Computed values

When Hf on Al's site next to a vacancy of Al in alpha-Al2O3 (R-3c) (charge -3, spin 1/2, about C1 symmetry, nucleus: Al with 6 O at 1.81 to 2.03 Å, 3.57 Å from the atom with the most spin) is calculated with PBEsol on HSE06 geometries (remark: the isotropic part lacks core polarization), the ²⁷Al Fermi contact coupling A_iso is 45.8 MHz and the axial part b of the aluminum-27 hyperfine interaction (A∥ = A_iso + 2b) is 1.04 MHz.

When a Zr_{Al}-S_{N} pair in aluminum nitride (charge +1, spin 1/2, about Cs symmetry, nucleus: Al with 4 N at 1.86 to 1.96 Å, 2.84 Å from the atom with the most spin) is calculated with r2SCAN on HSE06 geometries (remark: the isotropic part lacks core polarization), the ²⁷Al Fermi contact coupling A_iso is 18.7 MHz and the axial part b of the aluminum-27 hyperfine interaction (A∥ = A_iso + 2b) is 0.52 MHz.